First-principles data

## Zn_Al at the Σ5(310)[001] STGB in RuAl (CsCl structure), 1.18 solutes per nm² of boundary
RPBE results
remark: not checked against measurements
segregation energy from the same sort of site in bulk RuAl (negative if bound) (most stable site): -0.70 eV